First-principles data

revPBE run on alumotantite (AlTaO4), neutral interstitial H atom (H_{i}), 48-site supercell, all Δμ = 0 relative to the elemental phases (remark: doubtful: it includes the strain energy of another functional's geometry) finished: defect formation energy = 1.5 eV
DFT (PBE) run on LiBr, (001) thin film, film thickness ~14 Å finished: ionization energy = 6.5 eV
DFT (PBE) run on tetragonal Na2PtH4 (I4/mmm) finished: CBM effective mass = 0.55 mₑ
rev-vdW-DF2 run on trigonal ordered SnS1.75Se0.25 (P3m1), neutral S vacancy defect (v_{S}) (site 7 of 7), 36-atom supercell finished: calculated largest gap near E_F = 0.498 eV, calculated energy gap between occupied and unoccupied states = 0.498 eV
DFT (PBE) run on FeB-type TiSi (Pnma), Ge substituting for Si, 1 in 16 finished: ΔE_sub = 0.4 eV
DFT-LDA run on cubic LiAg7 (Fm-3m), In-on-Ag substitution (In_{Ag}) (next to 12 Ag), 3.57% In doping finished: DOS within ~0.4 eV of E_F = 0.274 states/eV per atom
WC run on trigonal SiGe5C6 (P31m) (remark: doubtful: it includes the strain energy of another functional's geometry) finished: ΔH_mix relative to GeC (P-6m2) and SiC (P-6m2) = 0.137 meV atom⁻¹
PBE+D3 run on orthorhombic CdZn4SSe4(100) slab (Imm2), 6.1 Å thick finished: conduction band minimum below the vacuum level = 3.7 eV
DFT-LDA run on orthorhombic Ta2NbCN2(010) slab (Amm2), 4.6 Å thick finished: DOS within ~0.2 eV of E_F = 0.982 states/eV per atom
DFT-LDA run on cubic ordered Sn0.25Si0.75C (P-43m), Ga-on-Sn substitution (Ga_{Sn}), substituted fraction x = 1/4 (remark: doubtful: it includes the strain energy of another functional's geometry) finished: ΔE_sub = -0.2 eV
DFT (PBE) run on tetragonal TiMoN(100) slab (I-4m2), 4.2 Å thick finished: surface energy γ = 1.7 J/m²
SevenNet-0 (machine-learned potential) run on rhombohedral BaPbS2 (R-3m) finished: Hill shear modulus = 21.49 GPa, VRH-averaged elastic modulus E = 55.96 GPa, elastic tensor component C11 = 75.07 GPa, elastic tensor component C12 = 32.90 GPa, elastic tensor component C13 = 36.14 GPa, elastic tensor component C33 = 64.52 GPa
DFT-LDA run on monoclinic TiSnSe4 (P2/m), As-on-Se substitution (As_{Se}) (next to 1 Sn and 2 Ti), substituted fraction x = 1/16 finished: ΔE_sub = 1.0 eV
DFT-LDA run on trigonal In2AlSb2As(11-20) slab (P3m1), 11.1 Å thick finished: ionization energy = 4.9 eV
DFT (PBE) run on hexagonal AgAl(11-20) slab (P-6m2), 8.8 Å thick (remark: doubtful: it includes the strain energy of another functional's geometry) finished: surface energy γ = 0.9 J/m²
optB86b-vdW run on orthorhombic Au4In7Bi (Amm2), Sn-on-In substitution (Sn_{In}) (site 5 of 5), 7.14% Sn doping finished: DOS within ~0.4 eV of E_F = 0.382 states/eV per atom
MACE-MPA-0 (machine-learned potential) run on Th2S3-type Ti2O3 (Pnma) finished: ΔH_f = -2.9 eV/atom [lab value: Ti2O3 (β, R-3c): formation enthalpy = -1520.9 kJ/mol (298 K)]
r2SCAN+D3(BJ) run on monoclinic Bi2InSbTe6 (Cm) finished: mean layer spacing = 10.35 Å
PET-OMat-S (machine-learned potential) run on cubic NbCo2 (Fd-3m), vanadium-on-Nb substitution, substituted fraction x = 1/8 finished: ΔE_sub = 0.3 eV
MACE-MPA-0 (machine-learned potential) run on orthorhombic Ge2N2O(010) slab (Cmc2_1), 5.8 Å thick finished: surface energy γ = 1.4 J/m²
SCAN run on hexagonal LiZnSb(10-10) slab, 7.7 Å thick finished: calculated E_g^dir = 0.651 eV
PBE+D3 run on tetragonal GeO2, B-on-Ge substitution (B_{Ge}), substituted fraction x = 1/8 (remark: doubtful: it includes the strain energy of another functional's geometry) finished: ΔE_sub = 1.9 eV
rSCAN run on rhombohedral GaP (R-3m), neutral Ga vacancy defect (v_{Ga}), supercell size: 28 atoms, chemical potential limit: P-rich (remark: doubtful: it includes the strain energy of another functional's geometry) finished: defect formation energy = 2.5 eV
DFT (PBEsol) run on rhombohedral Li2NbBiO6(11-20) slab (R-3), 5.2 Å thick finished: ionization energy = 6.8 eV